{"compound": "amorphous InGaZnO4 with 6.9 OH per nm²", "system": "band of the In-O stretch of OH bonded to Ga and In (mixed with the skeletal bend at OH bonded to Ga and In; skeletal bend at Mo bonded to Cl and four O; one mode per cell) at the reacting site before the step O-MoO2Cl* + H2O → O-MoO2(OH)* + HCl (earlier: MoO2Cl2 binds at O-H and loses Cl as HCl), 1.2 nm² cell", "method": "DFT (PBEsol)", "remark": "not checked against measurements; one small patch, and a learned potential made the glass; less sure, as it couples to atoms that were held", "IR intensity per cell with the field normal to the surface [km/mol]": 9.4}